First-principles data

r²SCAN with semicore states run on amorphous In-Ga-Zn oxide (In:Ga:Zn = 1:1:4), O atom (bonded to 4 Zn at 1.94 to 2.08 Å), defect-free, quenched sample 4 (remark: such values missed their lab check; a learned potential made the glass; the sign means little, as η is near 1) finished: ¹⁷O quadrupolar coupling constant C_Q = 3.37 MHz
HSE06-D3(BJ)//r²SCAN+rVV10 run on CuCl2 (001), reaction Cu* + 2 Cl* + HCOOH(g) → Cu vacancy + CuCl(HCOO)(g) + HCl(g) at a top Cu atom (originally bonded to 4 Cl), surface area of 1.67 nm² per cell (remark: r2SCAN+rVV10 missed its lab check on which materials etch; a lower magnetic state may exist; its electronic state is in doubt) finished: ΔE_overall per atom removed = 3.79 eV